We ran r2SCAN on the complex formed by a Hf substitutional on Al and a Hf substitutional on Al (Hf_{Al}–Hf_{Al}) in wurtzite aluminium nitride (q = -2) (remark: such values missed their lab check, which had only other elements) and found that its initial-state shift in Al 2p core-electron binding energy (ΔCEBE) from its perfect-crystal value, for a single atom 2.4 Å from the defect center is -1.38 eV, its initial-state shift in Al 2p core-electron binding energy (ΔCEBE) from its perfect-crystal value, for a single atom 2.5 Å from the defect center is -1.05 eV, its initial-state shift in Al 2p core-electron binding energy (ΔCEBE) from its perfect-crystal value, for a single atom 3.1 Å from the defect center is -1.41 eV, its initial-state contribution to the Al 2p XPS binding-energy shift from the pristine crystal, averaged over 2 atoms 3.2 Å from the defect centre is -0.92 eV, its initial-state shift in Al 2p core-electron binding energy (ΔCEBE) from its perfect-crystal value, for a single atom 4.0 Å from the defect center is -0.86 eV and its initial-state shift in Al 2p core-electron binding energy (ΔCEBE) from its perfect-crystal value, for a single atom 4.2 Å from the defect center is -1.18 eV.
When Ga on Al's site next to Si on Al's site in α-Al2O3 (R-3c) (charge -1) is calculated with r2SCAN (remark: such values missed their lab check, which had only other elements), the initial-state contribution to the Al 2p XPS binding-energy shift from the pristine crystal, averaged over 3 atoms 3.0 Å from the defect centre is -0.36 eV and the initial-state contribution to the Al 2p XPS binding-energy shift from the pristine crystal, averaged over 2 atoms 3.8 Å from the defect centre is -0.52 eV.